## clean NiSi(010) slab (Miller indices referred to the Pnma cell with b shortest), surface Ni atom (bonded to 4 Si, and to Cl of the adsorbate; 0.1 Å above the adsorbate-free surface's top heavy atom; one of 2 alike) beside reacted MoCl5 (split into Cl4Mo (on Ni and Si) and Cl (on Si)), coverage = 0.89/nm2
RPBE ΔSCF on r²SCAN+rVV10 geometries results
remark: its lab check passed, but had no case like this; the thin slab distorts; the surface is metastable, as it has a lower form; its calibration, in a metal, may not carry over; other products may be lower
Ni 2p3/2 binding energy (referenced to the Fermi level, calibrated to one measured line): 852.76 eV

## clean NiAl(110) slab, surface Ni atom (bonded to 6 Al and 3 Ni, and to Ti of the adsorbate; 0.2 Å below the adsorbate-free surface's top heavy atom) beside intact adsorbed TiF4, coverage = 1.08/nm2
r²SCAN ΔSCF on r²SCAN+rVV10 geometries results
remark: its lab check passed, but had no case like this
Ni 2p3/2 binding energy (referenced to the Fermi level, calibrated to one measured line): 853.51 eV
Ni 2p3/2 relative binding energy (substrate line set to zero): 0.63 eV
ΔBE_initial(Ni 2p3/2) vs. substrate peak: 0.62 eV
final-state term of ΔEB(Ni 2p3/2) relative to the substrate peak: 0.01 eV